compound  space group  theory  shear modulus μ [GPa]  tensile modulus [GPa]
copper tin telluride (Cu3SnTe4)  I-42m  r2SCAN+rVV10  20  54